Y3GeS2 (C2/c), same cell size and shape as La3GeS2 by PBEsol -> mean density of states in a window of roughly ±0.4 eV centred on EF 0.329 states/eV per atom
Fe3CoPd2Ni6 (P4mm) by PBEsol -> mean density of states in a window of roughly ±0.4 eV centred on EF 0.846 states/eV per atom, spin polarisation of the electronic states near the Fermi level -57.29 %, maximum local spin moment 2.976 μ_B
Co-Pt-Ni compound CoPt2Ni9 (P4/mmm), under uniaxial strain of -0.8% in the [100] direction by r2SCAN -> mean density of states in a window of roughly ±0.4 eV centred on EF 1.106 states/eV per atom, spin polarisation of the electronic states near the Fermi level -71.52 %, maximum local spin moment 2.047 μ_B, strain energy 0.395 meV per atom, applied uniaxial stress (σ > 0 for tension) -1.345 GPa
Cr-Rh-Ni compound CrRhNi2 (F222), +1.2% equibiaxial strain in (001) by LAK -> mean density of states in a window of roughly ±0.4 eV centred on EF 0.974 states/eV per atom, spin polarisation of the electronic states near the Fermi level -28.14 %, maximum local spin moment 3.082 μ_B